At the optB88-vdW level, NbMoS4 (R3m) shows an electronic density of states near the Fermi level (within about 0.2 eV) of 0.454 states/eV per atom.
According to DFT (PBE), the vanadium cobalt boride VCoB2 (No. 119) (at 7.5 gigapascals) has an electronic density of states near the Fermi level (within about 0.2 eV) of 0.480 states/eV per atom.